formula	space group	case	method	remark	ionization potential [eV]
Br2 Cl4 Cs2 Te1	No. 139	(100)-oriented surface, film 15.1 angstroms in thickness	HSEsol	-	6.78
Ba1 Cl4 Pd1	No. 60	(010)-oriented surface, film 6.2 angstroms in thickness	HISS	-	7.66
Na1 P1	No. 19	(001)-oriented surface, film 10.0 angstroms in thickness	r2SCAN+rVV10	-	2.68
KAu3Sn3	Pmmn	(100) surface, 4.7 Å film	HSE12s	-	3.54
K2SnBr4	C2/m	(100) surface, 12.4 Å film	HSE	-	6.81
Cd4 S3 Se2 Zn1	No. 8	(010)-oriented surface, film 6.2 angstroms in thickness	GGA-PBEsol	-	5.77
As2 Ga3 P1	No. 5	(100)-oriented surface, film 11.8 angstroms in thickness	LDA	-	5.22
As1 Au2 Ca2 Sb1	No. 156	(112̄0)-oriented surface, film 4.5 angstroms in thickness	HSE	-	3.97
Ga6 S1 Se3 Te2	No. 8	2D sheet, 2 ML	SCAN+rVV10	doubtful	5.72
As1 Ca1 Li1	No. 62	(001)-oriented surface, film 7.8 angstroms in thickness	LDA	-	2.96
At1 H4 N1	No. 215	(110)-oriented surface, film 6.2 angstroms in thickness	SG4	-	4.88
Cd2 Cu1 O8 P2	No. 2	(001)-oriented surface, film 13.0 angstroms in thickness	r2SCAN+D3(BJ)-ATM	-	6.62